Simulation summary

| formula | case | method | remark | result |
|---|---|---|---|---|
| inward diffusion of O at the Ru(10-10) surface | the most weakly bound atom of an adsorbed layer of 10.1 O atoms/nm² (7 per cell), with the others left on the surface, from its most stable site up to 2.15 Å deep to that 2.15 to 4.3 Å deep | r2SCAN+rVV10 on rescaled rev-vdW-DF2 geometries | not checked against measurements; the saddle leads to a state with another adatom moved | overall barrier (without zero-point energy) 2.13 eV |
| fluorinated wurtzite ZnO(10-10), with 11.9 F per nm² | ligand transfer F* + Zn(C2H5)2 → C2H5* + ZnF(C2H5), which hands C2H5 to a top Zn atom (originally bonded to 4 F and 1 O), 1.34 nm² cell | HSE06-D3(BJ)//r2SCAN+rVV10 | r2SCAN+rVV10 missed its lab check on barriers; a more strongly bound state lies off this path; its electronic state is in doubt; other bonds change too; the saddle may be that of another motion; the surface is metastable, as it has a lower form | overall barrier (largest rise from any state to a later one, desorption included) 0.90 eV |